We ran r2SCAN on tetragonal Cu2MgSnTe4 (I-4, no. 82) and found that its volume is 29.9 Å³ per atom. When cubic Y3MgN (Pm-3m, no. 221) is calculated with r2SCAN, the volume is 23.2 Å³ per atom.